DFT results

1. orthorhombic Cd2GeP4 [Pnma], (001) surface plane, terminated by 2 P, with 2 Cd beneath: r²SCAN surface energy γ 0.45 J/m²
2. tetragonal La3Si2 [P4/mbm], (100) surface plane, La-terminated, with Si beneath: r²SCAN surface energy γ 0.89 J/m²
3. BiAs3S6 [P21/m], (10-2) surface, ending in Bi over S: r2SCAN+rVV10 surface energy γ 0.25 J/m²
4. tetragonal Al2BaGe2 [I4/mmm], (101) surface plane, Ge-terminated, with Al beneath: r²SCAN surface energy γ 0.74 J/m²
5. orthorhombic Ag2GeS3 [Cmc21], (100) surface plane, AgS-terminated, with GeS beneath: r²SCAN surface energy γ 0.18 J/m²
6. hexagonal ZnBaGe [P63/mmc], (10-11) surface plane, terminated by a half layer of Ba, with Zn beneath: r²SCAN surface energy γ 0.74 J/m²
7. monoclinic GeNTe [C2/m], (11-1) surface plane, Te-terminated, with Ge beneath: r2SCAN+rVV10 surface energy γ 0.25 J/m²
8. SrCu2O4 [I41/a], (101) surface, ending in half a plane of Cu over Sr: r²SCAN surface energy γ 1.37 J/m²
9. orthorhombic InNi2Er2 [Cmmm], (001) surface plane, terminated by a half layer of Er, with Ni2In beneath: r²SCAN surface energy γ 1.61 J/m²
10. K2CoCl4 [P21/c], (100) surface, ending in K over Cl: r2SCAN+U+rVV10 surface energy γ 0.22 J/m²
11. rhombohedral TaS2 (tantalum disulfide) [R-3m], (0001) surface plane, S-terminated, with Ta, S and S beneath: r2SCAN+rVV10 surface energy γ 0.19 J/m²
12. Ba4Bi2O [I4/mmm], (103) surface, ending in half a plane of Ba over Bi: r2SCAN+rVV10 surface energy γ 0.62 J/m²
13. monoclinic Al2Sr3P4 [C2/c], (110) surface plane, AlP-terminated, with Sr beneath: r²SCAN surface energy γ 0.81 J/m²
14. Y2FeAl4Ge2 [I4/mmm], (103) surface, ending in Y over Al: r²SCAN surface energy γ 1.65 J/m²
15. Cs2CrH4F10 [P21/c], (011) surface, ending in HF (out of HF2) over F (out of HF2) and CsH2F: r2SCAN+U surface energy γ 0.15 J/m²
16. Al(OH)2Br·2H2O [C2/c], (010) surface, ending in 2 H over 2 O: r2SCAN+rVV10 surface energy γ 0.32 J/m²